First-principles data

At the scalar-relativistic Hartree-Fock level, an isolated system of one neutral aluminum atom and one neutral cobalt atom (lowest-energy state found, with respect to the isolated atoms) (remark: not checked against measurements) shows an interaction energy at a separation of 0.45 Å of 956.9 eV, an interaction energy at a separation of 0.5 Å of 707.1 eV, an interaction energy at a separation of 0.6 Å of 409.6 eV, an interaction energy at a separation of 0.7 Å of 250.9 eV, an interaction energy at a separation of 0.8 Å of 153.4 eV and an interaction energy at a separation of 0.9 Å of 93.40 eV.

According to scalar-relativistic Hartree-Fock, an isolated pair of neutral Rb and Pt atoms (lowest electronic state found, relative to the separate atoms) (remark: not checked against measurements; lacks spin-orbit coupling, which matters here) has an interaction energy at a separation of 1.8 Å of 6.633 eV, an interaction energy at a separation of 2 Å of 2.780 eV and an interaction energy at a separation of 2.2 Å of 1.274 eV.

According to scalar-relativistic ωB97M-V, an isolated system of one neutral cobalt atom and one neutral yttrium atom (lowest-energy state found, with respect to the isolated atoms) (remark: not checked against measurements) has an interaction energy at a separation of 2 Å of -0.584 eV.

At the scalar-relativistic LDA level, an isolated system of one neutral helium atom and one neutral bromine atom (lowest-energy state found, with respect to the isolated atoms) (remark: not checked against measurements) shows an interaction energy at a separation of 0.3 Å of 593.9 eV, an interaction energy at a separation of 0.35 Å of 419.5 eV, an interaction energy at a separation of 0.4 Å of 308.3 eV, an interaction energy at a separation of 0.45 Å of 231.7 eV, an interaction energy at a separation of 0.5 Å of 175.9 eV and an interaction energy at a separation of 0.6 Å of 102.6 eV.

According to scalar-relativistic MP2, an isolated system of one neutral aluminum atom and one neutral tin atom (lowest-energy state found, with respect to the isolated atoms) (remark: not checked against measurements) has an interaction energy at a separation of 0.2 Å of 11481.6 eV, an interaction energy at a separation of 0.25 Å of 7071.9 eV, an interaction energy at a separation of 0.3 Å of 4700.7 eV, an interaction energy at a separation of 0.35 Å of 3277.4 eV, an interaction energy at a separation of 0.45 Å of 1666.0 eV and an interaction energy at a separation of 0.5 Å of 1227.9 eV.

At the scalar-relativistic ωB97M-V level, an isolated pair of neutral Tc and Pd atoms (lowest electronic state found, relative to the separate atoms) (remark: not checked against measurements) shows an interaction energy at a separation of 0.3 Å of 11558.3 eV, an interaction energy at a separation of 0.35 Å of 7950.2 eV, an interaction energy at a separation of 0.4 Å of 5470.7 eV, an interaction energy at a separation of 0.45 Å of 3876.5 eV, an interaction energy at a separation of 0.5 Å of 2842.1 eV and an interaction energy at a separation of 0.6 Å of 1624.6 eV.

At the scalar-relativistic LDA level, an isolated pair of neutral Ca and Pd atoms (lowest electronic state found, relative to the separate atoms) (remark: not checked against measurements) shows an interaction energy at a separation of 2 Å of -3.134 eV.

At the scalar-relativistic r2SCAN level, an isolated pair of neutral Ni and Sn atoms (lowest electronic state found, relative to the separate atoms) (remark: not checked against measurements) shows an interaction energy at a separation of 0.7 Å of 643.5 eV, an interaction energy at a separation of 0.8 Å of 393.5 eV, an interaction energy at a separation of 0.9 Å of 247.6 eV, an interaction energy at a separation of 1 Å of 156.4 eV, an interaction energy at a separation of 1.1 Å of 97.45 eV and an interaction energy at a separation of 1.2 Å of 60.48 eV.

At the scalar-relativistic PBE0 level, an isolated system of one neutral argon atom and one neutral rhodium atom (lowest-energy state found, with respect to the isolated atoms) (remark: not checked against measurements) shows an interaction energy at a separation of 0.25 Å of 8600.3 eV, an interaction energy at a separation of 0.3 Å of 5717.3 eV, an interaction energy at a separation of 0.35 Å of 3948.5 eV, an interaction energy at a separation of 0.4 Å of 2743.3 eV, an interaction energy at a separation of 0.45 Å of 1968.3 eV and an interaction energy at a separation of 0.5 Å of 1451.7 eV.

At the scalar-relativistic PBE0 level, an isolated system of one neutral manganese atom and one neutral iridium atom (lowest-energy state found, with respect to the isolated atoms) (remark: not checked against measurements) shows an interaction energy at a separation of 0.7 Å of 710.1 eV, an interaction energy at a separation of 0.8 Å of 399.1 eV and an interaction energy at a separation of 0.9 Å of 231.5 eV.

At the scalar-relativistic PBE0 level, an isolated pair of neutral Co and Zr atoms (lowest electronic state found, relative to the separate atoms) (remark: not checked against measurements) shows an interaction energy at a separation of 0.6 Å of 968.5 eV, an interaction energy at a separation of 0.7 Å of 529.0 eV, an interaction energy at a separation of 0.8 Å of 291.1 eV, an interaction energy at a separation of 0.9 Å of 165.6 eV, an interaction energy at a separation of 1 Å of 96.36 eV and an interaction energy at a separation of 1.1 Å of 56.15 eV.

At the scalar-relativistic CCSD(T) level, an isolated system of one neutral chromium atom and one neutral bismuth atom (lowest-energy state found, with respect to the isolated atoms) (remark: not checked against measurements; lacks spin-orbit coupling, which matters here) shows an interaction energy at a separation of 1.1 Å of 134.2 eV, an interaction energy at a separation of 1.3 Å of 59.59 eV, an interaction energy at a separation of 1.4 Å of 39.72 eV, an interaction energy at a separation of 1.5 Å of 26.20 eV, an interaction energy at a separation of 1.6 Å of 17.02 eV and an interaction energy at a separation of 1.8 Å of 6.531 eV.

At the scalar-relativistic PBE0 level, an isolated system of one neutral sodium atom and one neutral cobalt atom (lowest-energy state found, with respect to the isolated atoms) (remark: not checked against measurements) shows an interaction energy at a separation of 0.15 Å of 10114.9 eV, an interaction energy at a separation of 0.2 Å of 5752.0 eV, an interaction energy at a separation of 0.25 Å of 3624.8 eV, an interaction energy at a separation of 0.3 Å of 2449.1 eV, an interaction energy at a separation of 0.35 Å of 1648.2 eV and an interaction energy at a separation of 0.4 Å of 1132.1 eV.

According to scalar-relativistic MP2, an isolated system of one neutral strontium atom and one neutral tantalum atom (lowest-energy state found, with respect to the isolated atoms) (remark: not checked against measurements; lacks spin-orbit coupling, which matters here; less sure, as one determinant describes the pair poorly) has an interaction energy at a separation of 2.2 Å of 1.344 eV and an interaction energy at a separation of 2.4 Å of 0.666 eV.

According to scalar-relativistic LDA, an isolated pair of neutral Pd and Ag atoms (lowest electronic state found, relative to the separate atoms) (remark: not checked against measurements) has an interaction energy at a separation of 0.35 Å of 8465.6 eV, an interaction energy at a separation of 0.4 Å of 5804.6 eV, an interaction energy at a separation of 0.45 Å of 4157.1 eV, an interaction energy at a separation of 0.5 Å of 3078.5 eV, an interaction energy at a separation of 0.6 Å of 1753.2 eV and an interaction energy at a separation of 0.7 Å of 1000.2 eV.

At the scalar-relativistic MP2 level, an isolated system of one neutral argon atom and one neutral barium atom (lowest-energy state found, with respect to the isolated atoms) (remark: not checked against measurements) shows an interaction energy at a separation of 2.6 Å of 0.953 eV, an interaction energy at a separation of 2.8 Å of 0.530 eV, an interaction energy at a separation of 3 Å of 0.323 eV, an interaction energy at a separation of 3.25 Å of 0.195 eV, an interaction energy at a separation of 3.5 Å of 0.124 eV and an interaction energy at a separation of 3.75 Å of 0.076 eV.

According to scalar-relativistic ωB97M-V, an isolated system of one neutral hydrogen atom and one neutral potassium atom (lowest-energy state found, with respect to the isolated atoms) (remark: not checked against measurements) has an interaction energy at a separation of 0.05 Å of 3924.9 eV, an interaction energy at a separation of 0.07 Å of 2515.9 eV, an interaction energy at a separation of 0.1 Å of 1507.7 eV, an interaction energy at a separation of 0.125 Å of 1068.2 eV, an interaction energy at a separation of 0.15 Å of 796.4 eV and an interaction energy at a separation of 0.2 Å of 493.5 eV.

At the scalar-relativistic Hartree-Fock level, an isolated system of one neutral carbon atom and one neutral cesium atom (lowest-energy state found, with respect to the isolated atoms) (remark: not checked against measurements) shows an interaction energy at a separation of 1.6 Å of 6.752 eV, an interaction energy at a separation of 1.8 Å of 3.549 eV, an interaction energy at a separation of 2 Å of 1.245 eV and an interaction energy at a separation of 2.2 Å of -0.234 eV.

At the scalar-relativistic ωB97M-V level, an isolated system of one neutral scandium atom and one neutral iridium atom (lowest-energy state found, with respect to the isolated atoms) (remark: not checked against measurements; lacks spin-orbit coupling, which matters here) shows an interaction energy at a separation of 1 Å of 134.2 eV, an interaction energy at a separation of 1.1 Å of 80.08 eV, an interaction energy at a separation of 1.2 Å of 46.80 eV, an interaction energy at a separation of 1.3 Å of 26.06 eV, an interaction energy at a separation of 1.4 Å of 13.25 eV and an interaction energy at a separation of 1.5 Å of 5.485 eV.

According to scalar-relativistic PBE0, an isolated system of one neutral rhodium atom and one neutral tellurium atom (lowest-energy state found, with respect to the isolated atoms) (remark: not checked against measurements) has an interaction energy at a separation of 0.8 Å of 649.1 eV, an interaction energy at a separation of 0.9 Å of 407.9 eV, an interaction energy at a separation of 1 Å of 262.7 eV, an interaction energy at a separation of 1.1 Å of 170.7 eV, an interaction energy at a separation of 1.2 Å of 109.6 eV and an interaction energy at a separation of 1.3 Å of 69.51 eV.

According to scalar-relativistic CCSD(T), an isolated system of one neutral silicon atom and one neutral titanium atom (lowest-energy state found, with respect to the isolated atoms) (remark: not checked against measurements) has an interaction energy at a separation of 2 Å of -1.205 eV.

According to scalar-relativistic r2SCAN, an isolated system of one neutral copper atom and one neutral cesium atom (lowest-energy state found, with respect to the isolated atoms) (remark: not checked against measurements) has an interaction energy at a separation of 0.3 Å of 9554.9 eV, an interaction energy at a separation of 0.35 Å of 6426.4 eV, an interaction energy at a separation of 0.45 Å of 3183.9 eV, an interaction energy at a separation of 0.5 Å of 2275.9 eV, an interaction energy at a separation of 0.6 Å of 1252.9 eV and an interaction energy at a separation of 0.7 Å of 737.9 eV.

At the scalar-relativistic Hartree-Fock level, an isolated system of one neutral molybdenum atom and one neutral tellurium atom (lowest-energy state found, with respect to the isolated atoms) (remark: not checked against measurements) shows an interaction energy at a separation of 0.8 Å of 629.4 eV, an interaction energy at a separation of 0.9 Å of 399.7 eV, an interaction energy at a separation of 1 Å of 264.4 eV, an interaction energy at a separation of 1.1 Å of 178.6 eV, an interaction energy at a separation of 1.2 Å of 122.0 eV and an interaction energy at a separation of 1.3 Å of 83.73 eV.

According to scalar-relativistic MP2, an isolated pair of neutral I and Pt atoms (lowest electronic state found, relative to the separate atoms) (remark: not checked against measurements; lacks spin-orbit coupling, which matters here) has an interaction energy at a separation of 2 Å of -0.506 eV and an interaction energy at a separation of 2.2 Å of -2.365 eV.